First-principles data

We ran r²SCAN on Cr1 Fe4 Pt1 (F-43m, cubic) and found that its formation energy from the elements is -0.08 eV/atom. We ran r²SCAN on C36 ScFe2 (P63/mmc) and found that its elastic constant C11 is 205 GPa, its elastic constant C12 is 73.3 GPa, its elastic constant C13 is 65.0 GPa, its elastic constant C33 is 215 GPa and its elastic constant C44 is 52.1 GPa. When Fe2 Pd1 Pt1 (Cmmm, orthorhombic) is calculated with r²SCAN, the bulk modulus B_0 is 199 GPa. We ran r²SCAN on Al2 Ca5 Sn5 (C2/m, monoclinic) and found that its Re(ε) at 633 nm is 4.5 and its imaginary part of the relative permittivity at 633 nm is 22. When Ag1 Te2 (P63/mmc, hexagonal) is calculated with r2SCAN+rVV10, the formation energy from the elements is 0.01 eV/atom. We ran r2SCAN+rVV10 on As1 Cl6 Cs2 Na1 (Fm-3m, cubic) and found that its atomic volume is 28.3 A^3/atom. We ran r²SCAN on Co1 Cu2 Te3 (C2/m, monoclinic) and found that its g(E_F) is 0.38 per eV per atom. We ran r²SCAN on In5 La3 Ni1 (P-62m, hexagonal) (remark: metallic, and in good metals electrons carry most of the heat) and found that its Pugh's ratio B/G is 1.73, its longitudinal speed of sound is 3.83 km/s, its transverse acoustic velocity is 2.19 km/s, its average elastic wave velocity v_m is 2.43 km/s, its Debye temperature θ_D is 242 K and its κ_min is 0.51 W/(m K). We ran r2SCAN+rVV10 on Ra2PaAs3 (C2/m) and found that its calculated E_g^dir is 0.93 eV and its calculated fundamental gap including spin–orbit effects is 0.76 eV. When MgPd2Si (Cmcm) is calculated with r²SCAN, the interband part of Im ε(ω) at a photon energy of 3 eV is 9.0 and the interband part of Im ε(ω) at a photon energy of 5 eV is 6.6. When KHC3O2 (P21/c, monoclinic) is calculated with r²SCAN, the energy offset between the first and second valence bands is 0.00 eV. When Ba1 P1 V1 (P4/nmm, tetragonal) is calculated with r2SCAN+rVV10, the interband part of Im ε(ω) at a photon energy of 3 eV is 7.5 and the interband part of Im ε(ω) at a photon energy of 5 eV is 8.3.